DFT results

| compound | space group | theory | remark | result |
|---|---|---|---|---|
| Mg3CuCl8 | C2/m | DFT-HSE06 | - | magnitude of the largest Cu magnetic moment within atomic spheres 0.68 μ_B |
| Ca2AgTlBr6 | R3 | r2SCAN+rVV10 | - | conduction-band density-of-states effective mass 0.99 m_e; effective density of states in the conduction band at 300 K 2.5e+19 cm^-3; energy difference between the first and second conduction bands 1.04 eV; hole mass 4.2 m_e; m*_DOS,h 9.7 m_e; effective density of states in the valence band at 300 K 7.5e+20 cm^-3 |
| PuScNa2Se4 | P2/m | r2SCAN+rVV10 | - | mean atomic volume 24.6 Å³/atom |
| Sn2AuLa8 | C2/m | DFT-r2SCAN | - | CIELAB lightness 80; a* value 1; CIE b* 3; CIELAB chroma 3 |
| Pt3CoY4 | Pmm2 | DFT-r2SCAN | - | total DOS at the Fermi energy calculated with SOC 0.70 per eV per atom; cohesive energy per atom with spin-orbit coupling (SOC) 5.53 eV atom⁻¹ |
| Ni9Cr2Mo | P4/mmm | DFT-r2SCAN | - | volume-normalized absorption cross section of a small nanosphere in water (400–700 nm) 8.9 μm²/μm³; volume-normalized absorption cross section of a small nanosphere in water (700–1350 nm) 3.3 μm²/μm³ |
| Sc4CoRh | C2/c | DFT-r2SCAN | - | formation enthalpy -0.42 eV atom⁻¹ |
| AuPt5Si | P4/mmm | DFT-r2SCAN | - | Pt 5d projected DOS at the Fermi level (states/eV per Pt atom) 0.67; Au 5d projected DOS at the Fermi level (states/eV per Au atom) 0.34; Si 3p projected DOS at the Fermi level (states/eV per Si atom) 0.25 |
| InPd6Y | P4/mmm | DFT-r2SCAN | - | resistivity–mean free path product along the worst axis 16.9 ×10⁻¹⁶ Ω m² |
| pyrochlore Ru2Cd2O7 | - | r2SCAN shifted to the HSE06 gap | - | refractive index in the long-wavelength limit 3.22; electronic contribution to the dielectric constant 10.4; real part of the complex refractive index at 589 nm 4.57; direct absorption onset at α = 1 μm⁻¹ 1.68 eV; calculated absorption onset energy minus bandgap 0.19 eV; direct absorption onset at α = 10 μm⁻¹ 1.96 eV |
| In4Pd2Y3 | P-6 | DFT-r2SCAN | - | bulk modulus K 84 GPa |
| Sn2Zn3CuPt | P63/mmc | DFT-r2SCAN | - | volume-normalized absorption cross section of a small nanosphere in water (400–700 nm) 12 μm²/μm³; volume-normalized absorption cross section of a small nanosphere in water (700–1350 nm) 3.7 μm²/μm³ |
| C9H14AgN3O5 | P-1 | r2SCAN + SOC | - | SOC-induced valence-band spin splitting 0.00 meV; valence-band spin-splitting coefficient α 0.00 eV Å; conduction band spin-splitting energy 0.00 meV; spin-splitting coefficient α for conduction electrons 0.00 eV Å |
| HfAlCuS4 | Imma | DFT-r2SCAN | - | elastic modulus c44 49.8 GPa; elastic modulus c55 56.8 GPa; elastic modulus c66 27.8 GPa |
| VKRbSeS2 | C2/m | r2SCAN+rVV10 | - | 4p orbital population per Se atom (occupied states) 4.9; centre of gravity of the occupied Se 4p states with respect to the top of the valence band -2.22 eV; 3p orbital population per S atom (occupied states) 4.8; centre of gravity of the occupied S 3p states with respect to the top of the valence band -2.95 eV |
| Al4Cu2Y3 | C2/m | DFT-r2SCAN | - | λ at the reflectance dip 470 nm; reflectance at the dip minimum 39 % |
| PtNa3H4 | Cmcm | DFT-r2SCAN | - | formation enthalpy -0.39 eV atom⁻¹ |
| Co4YCaGe4 | P4/mmm | DFT-r2SCAN | - | elastic shear modulus 74.7 GPa; Young's modulus of elasticity 179 GPa; Poisson's ratio 0.20; volumetric mass density 6.84 g/cm3; bulk modulus B 98.1 GPa; elastic anisotropy (universal index) 0.08 |
| ZnCuLa2O6 | R-3 | DFT-r2SCAN | - | real part of the dielectric constant at a wavelength of 633 nm -0.69; imaginary part of the dielectric function at 633 nm 6.7 |
| SrZnCrP2O8 | P-1 | r2SCAN+U | - | hole effective mass along a 4.6 m_e |
| Pd6SbAs2 | C2/m | DFT-r2SCAN | - | 4s orbital population per As atom (occupied states) 1.7; normalized first moment of the occupied As 4s projected density of states about E_F -11.27 eV; 4p orbital population per As atom (occupied states) 3.3; normalized first moment of the occupied As 4p projected density of states about E_F -4.43 eV |
| ReTb2C2 | Pnma | DFT-r2SCAN | metallic, and in good metals electrons carry most of the heat | electronic heat conductivity λ_e at 300 K by the Wiedemann–Franz–Lorenz law 13 W/(m K); Pugh's ductility index (B/G) 1.69; compressional wave velocity 4.71 km/s; transverse sound velocity 2.71 km/s; mean sound velocity v_m 3.01 km/s; θ_D 350 K; κ_min 0.86 W/(m K) |
| PdIr2Mg3Y2La | Amm2 | DFT-r2SCAN | - | mean atomic volume 21.4 Å³/atom |
| MnBiRbSe3 | P21/m | r2SCAN+rVV10 shifted to the HSE06 gap | - | calculated absorption onset energy minus bandgap 0.26 eV; direct absorption onset at α = 10 μm⁻¹ 3.06 eV; coefficient of direct absorption for 589 nm light 0.00 per μm; η_max of an ideal 0.5 μm thick solar cell (direct transitions only) 11.0 % |
| Mn23Er6 | Fm-3m | DFT-r2SCAN | - | elastic shear modulus 62.9 GPa; Young's modulus of elasticity 145 GPa; Poisson's ratio 0.15; volumetric mass density 7.46 g/cm3; bulk modulus B 70.1 GPa; elastic anisotropy (universal index) 0.01 |
| Rh2Ni5Ta | Pbam | DFT-r2SCAN | - | net magnetic moment μ 0.41 Bohr magnetons per atom |
| InHf3 | Pm-3m | DFT-r2SCAN | - | elastic shear modulus 67.1 GPa; Young's modulus of elasticity 167 GPa; Poisson's ratio 0.25; volumetric mass density 12.6 g/cm3; bulk modulus B 110 GPa; elastic anisotropy (universal index) 0.55 |
| HfNaCsO3 | Cmcm | r2SCAN + SOC | - | SOC-induced valence-band spin splitting 0.00 meV; valence-band spin-splitting coefficient α 0.00 eV Å; conduction band spin-splitting energy 0.00 meV; spin-splitting coefficient α for conduction electrons 0.00 eV Å |
| W3NpCs2O12 | R-3m | DFT-r2SCAN | - | formation enthalpy -2.58 eV atom⁻¹ |
| Ga4In2Zn3 | Fmmm | DFT-r2SCAN | - | CIELAB lightness 95; a* value 0.00; CIE b* 0.00; CIELAB chroma 0.00 |
| FeMgSc2 | P4/mmm | DFT-r2SCAN | - | net magnetic moment μ 0.24 Bohr magnetons per atom |
| SnZrMnO6 | P42nm | r2SCAN+U | - | unsigned on-site spin magnetic moment (Mn, w/ SOC) 2.65 μ_B |